r2SCAN meta-GGA gives a Ga atom (bonded to 5 O; 3.70 Å from the defect) at interstitial H (charge -1; as H on metal; nearest metals In at 1.8 Å, In at 2.2 Å, Zn at 2.4 Å, In at 2.5 Å and In at 3.1 Å) in non-crystalline In–Ga–Zn oxide with [In]:[Ga]:[Zn] = 4:2:3 (remark: such values missed their lab check; a learned potential made the glass; usually not the lowest form at this charge) a ⁷¹Ga quadrupole coupling C_Q (eQV_zz/h) of -20.5 MHz and an electric-field-gradient (EFG) asymmetry η of 0.15.

one-shot HSE06 on r²SCAN+rVV10 orbitals and geometries gives free-standing α-Al2O3 in the corundum structure (R-3c, (11-20) slab, thickness = 6 cation layers) (indexed on a 4.8 × 4.8 × 13.0 Å cell, with 2 × (O replaced by NH) on each face per 36 Å² cell) (remark: this method missed its lab check; sensitive to the arrangement of H; the k-mesh can miss a band edge) an IE from the bulk valence band edge (two-face mean) of 7.45 eV.

r2SCAN meta-GGA gives an extra Ru atom in amorphous Zn2SiO4 (charge +4, Fermi level at mid-gap, mean over cells' lowest sites) (remark: not checked against measurements; a learned potential made the glass) an E_sol vs. bulk Ru of 3.35 eV and a solution energy relative to a free Ru atom of -2.92 eV.

PBE0-D3(BJ)//ωB97X-D3(BJ) gives the RuCl2(CO)2⁻ + CO⁺ ion-pair channel of gas-phase RuCl2(CO)3 under electron impact (remark: not checked against measurements) a thermochemical onset at 0 K of 12.20 eV.

ωB97M-V//ωB97X-D3(BJ) predicts that gaseous GaMePh (name: methyl(phenyl)gallium) (remark: not checked against measurements) has a first vertical ionization energy of 6.96 eV, an adiabatic ionization energy (AIE) of 5.80 eV, a vertical electron affinity of 0.79 eV, an AEA of 1.29 eV and a vertical detachment energy (VDE) of the anion of 1.65 eV.

r²SCAN+rVV10 gives tetragonal (P42/nmc) Hf0.5Zr0.5O2 doped with 3.12 at.% Si (cation basis) (stress-free, one quasi-random Zr16Hf15SiO64 cell) (remark: this method missed its lab check; functionals disagree widely) a tr(ε^S)/3 (static, relative) of 51.2, a lowest principal static κ at fixed strain of 19.4, an ε2^S (static, ε1^S ≤ ε2^S ≤ ε3^S, principal values) of 64.9 and a largest principal static dielectric constant at fixed strain of 69.4.

r2SCAN meta-GGA predicts that interstitial H (H_i) in quartz (SiO2) (space group #154) (net spin 0 μB at charge +1 and 1 μB at charge 0) (remark: a lower electronic state was found; one charge is never the lowest (negative U); one vibration describes it poorly; such values missed their lab check) has a Huang–Rhys S of the final charge state +1 after a vertical transition at the geometry of charge state 0 of 55, an effective phonon energy ħΩ in charge state +1, along the +1/0 configuration coordinate of 87 meV and an effective phonon energy ħΩ in charge state 0, along the +1/0 configuration coordinate of 34 meV.

ωB97M-V//r²SCAN+rVV10 gives the reaction O-H* + HfCl4 → O-HfCl3* + HCl at a full inhibitor layer of aniline (bound by aniline + OH* → C6H6N* + H2O; 2.3 per nm²), less one molecule per cell, on hydroxylated m-ZrO2(-111) with 4.5 bridging OH/nm² (1.33 nm² cell) (remark: not checked against measurements; the separated products may be too high) a reaction energy to the fully separated products, referenced to the separated reactants of -2.11 eV.

rev-vdW-DF2 gives the splitting of SiH3SiH2* into SiH3* and SiH2* on the NbSi2(10-12) surface with silicon as the outermost layer (remark: the surface itself rearranges; the barrier may be far too high, as the path may not begin at the reactant's lowest pose) a length of the breaking Si-Si bond at the TS of 3.87 Å, an imaginary frequency of the transition state (magnitude, rigid slab) of 102 cm⁻¹, a q_ads(TS), net Bader charge of -0.62 e and a zero-point energy contribution to the forward activation barrier of 0.00 eV.

ωB97M-V//ωB97X-D3(BJ) gives the gas-phase dissociation YCl2(NHMe) → YCl(NHMe) + Cl (remark: not checked against measurements) a bond strength (BDE, 0 K) of 5.46 eV.

LDA on r²SCAN+rVV10 geometries gives the 180° domain wall on (100) in polar orthorhombic (Pca21) HfO2 (with the tetragonal pattern kept and the polar layers shifted by half a cell) (remark: not checked against measurements; the top may be too high, as the path runs back on itself) a coherent domain-wall motion barrier per step, with O kept in its cation tetrahedron of 16.5 mJ/m².

ωB97M-V/C-PCM//B3LYP-D4 with no outer waters gives [CdCl(H2O)5]⁺ + Cl⁻ ⇌ [CdCl2(H2O)4] + H2O in water (remark: the same calculation in ωB97M-V/SMD missed its lab check) a log stability constant (log₁₀ K) at 25 °C of 7.5.

transition-state theory on ωB97M-V//r²SCAN+rVV10 predicts that the reaction Si-H* + HfCp(NMe2)3 → Si-Hf(C5H5)(NMe2)2* + HNMe2 (HfCp(NMe2)3 = (cyclopentadienyl)tris(dimethylamido)hafnium) on Si(100)-(2×1), with one H on each dimer atom (1.18 nm² cell, gas at 10 Pa) (remark: r2SCAN+rVV10 missed its lab check on sticking probabilities) has an Arrhenius parameter Ea for the rate constant from the adsorbed state at 250 °C of 0.79 eV, a log k (base 10, k in s⁻¹) for the surface reaction from the adsorbed state at 250 °C of 5.2, a log10 of the reverse rate constant in s⁻¹ at 250 °C of 9.1 and a log10 of the reaction probability per surface collision at 250 °C of -7.0.

DD-RSH-CAM predicts that a C substitutional on Be (C_Be) in wurtzite BeO (space group #186) has a d_min(C–O), q = +2 of 1.40 Å, an off-center displacement of C (charge state +2) of 0.00 Å, a d_min(C–O), q = +1 of 1.39 Å, an off-center displacement of C (charge state +1) of 0.31 Å, a d_min(C–O), q = 0 of 1.45 Å and an off-center displacement of C (charge state 0) of 0.89 Å.

B2GP-PLYP-D3(BJ)//ωB97X-D3(BJ) gives F⁺ fragment ion production via e⁻ + GeF3I → GeF2I + F⁺ + 2e⁻ in the gas phase (remark: not checked against measurements) a thermochemical onset at 0 K of 22.46 eV.

r²SCAN + Boltzmann transport with a constant mean free path predicts that NbPSe (space group Immm) (r2SCAN structure, axes a < b < c) (remark: not checked against measurements) has a transverse orbital magnetoresistance ratio averaged over three axes for field times mean free path of 100 T nm of 1.4 %, a transverse orbital magnetoresistance ratio averaged over three axes for field times mean free path of 1000 T nm of 48 %, a longitudinal orbital magnetoresistance Δρ/ρ at Bℓ = 100 T nm, averaged over three axes of 0.26 % and a longitudinal orbital magnetoresistance Δρ/ρ at Bℓ = 1000 T nm, averaged over three axes of 6.8 %.